Calculations on the initial uptake of bis(cyclopentadienyl)dihydridomolybdenum after the inhibitor (dimethylamino)trimethylsilane (100 Pa; a layer with a one-molecule gap in each cell wherever it stays) on bare Mo(110) vs. a-SiO2 (4.1 OH/nm²) (precursor at 10 Pa) with transition-state theory on optB88-vdW//r²SCAN+rVV10 (no better than guessing on published processes) (remark: r2SCAN+rVV10 missed its lab check on sticking probabilities; first steps on ideal surfaces, not a film's selectivity; one patch of a glass that a learned potential made; the slab has a lower form; this approach missed its lab check on selectivity; uptake on Mo(110) may be too high; uptake on SiO2 is rough) yield a log10[uptake rate on Mo(110) / uptake rate on SiO2] at 150 °C of 21.8 and a log10[uptake rate on Mo(110) / uptake rate on SiO2] at 250 °C of 18.5.